HSE06-D3(BJ)//r2SCAN+rVV10 run on amorphous SiO2 with 4.1×10¹⁴ OH/cm², reaction [C4H12NSi]* + Ru(dmbd)(CO)3 → [C4H12NSi]Ru(dmbd)(CO)2* + CO (Ru(dmbd)(CO)3 = tricarbonyl(2,3-dimethylbutadiene)ruthenium) at a full inhibitor layer of bis(dimethylamino)dimethylsilane (bound by SiMe2(NMe2)2 + H* → SiC4H12N* + C2H7N; 2.1 per nm²), 1.45 nm² cell (remark: not checked against measurements; an unconfirmed saddle; one patch of a glass that a learned potential made; the slab has a lower form) finished: transition-state energy referenced to the reactants at infinite separation = 1.21 eV, activation energy Ea referenced to the adsorbed state = 1.97 eV
rev-vdW-DF2//r2SCAN+rVV10 run on amorphous Al2O3 with 7.2×10¹⁴ OH/cm², reaction O-H* + MoO2Cl2 → O-MoO2Cl* + HCl at a full inhibitor layer of acetic acid (bound by AcOH + OH* → C2H3O2* + H2O; 5.4 per nm²), less one molecule per cell,, 1.11 nm² cell (remark: not checked against measurements; one patch of a glass that a learned potential made; the reference layer relaxed to a lower form; the slab has a lower form) finished: transition-state energy referenced to the reactants at infinite separation = 0.47 eV, activation energy Ea referenced to the adsorbed state = 1.36 eV, adsorbed-product state energy with respect to the isolated reactants = -0.07 eV, ΔE_rxn (separated reactants → separated products) = 0.32 eV
optB88-vdW//r2SCAN+rVV10 run on clean ruthenium (0001) surface, reaction RuCp2 → C10H9Ru* + H* (by C-H scission; RuCp2 = bis(cyclopentadienyl)ruthenium) at a full inhibitor layer of (dimethylamino)trimethylsilane (bound by SiMe3(NMe2) → SiC5H14N* + ½ H2; 1.9 per nm²), 1.57 nm² cell (remark: not checked against measurements; an unconfirmed saddle; the inhibitors move aside, over an unknown barrier) finished: transition-state energy referenced to the reactants at infinite separation = 0.04 eV, activation energy Ea referenced to the adsorbed state = 0.71 eV, shift of the transition-state energy by the inhibitor, inhibited less uninhibited surface, each at its best site = 1.60 eV
optB88-vdW//r2SCAN+rVV10 run on a-Si3N4 with an areal density of 4.3 per nm² for NH2 and 4.3 per nm² for NH, reaction [C4H6O2]H* + RuO4 → [C4H6O2]ORuO2(OH)* at a full inhibitor layer of butanoic acid (bound by nPrCOOH + NH2* → C4H7O2* + NH3; 4.3 per nm²), 1.16 nm² cell (remark: not checked against measurements; its edge-sharing tetrahedra may be unusually reactive; one patch of a glass that a learned potential made; the slab has a lower form) finished: transition-state energy referenced to the reactants at infinite separation = 0.59 eV, activation energy Ea referenced to the adsorbed state = 1.24 eV, adsorbed-product state energy with respect to the isolated reactants = -1.09 eV
r2SCAN+rVV10 run on clean tungsten (110) surface, reaction Ru(EtCp)2 → Ru(EtCp)* + EtCp* (Ru(EtCp)2 = bis(ethylcyclopentadienyl)ruthenium) at a full inhibitor layer of ethanol (bound by EtOH → C2H5O* + ½ H2; 6.7 per nm²), 1.48 nm² cell (remark: not checked against measurements; from a constrained structure, not a true saddle; the inhibitors move aside, over an unknown barrier) finished: transition-state energy referenced to the reactants at infinite separation = 6.80 eV, activation energy Ea referenced to the adsorbed state = 7.46 eV, shift of the transition-state energy by the inhibitor, inhibited less uninhibited surface, each at its best site = 10.22 eV